solution-phase reaction H2O2 + Zn(OH)(OGa(OH)2(H2O))(H2O)2 → Zn(OH)(OOH)(H2O)2 + Ga(OH)3(H2O) (H2O solvent), undissociated species, c = 1 mol/L, pure H2O as implicit solvent only | PBE0-D3(BJ)/SMD//B3LYP-D4 (remark: checked against only a few measurements) | Gibbs energy of reaction at 25 °C: 74.4 kJ/mol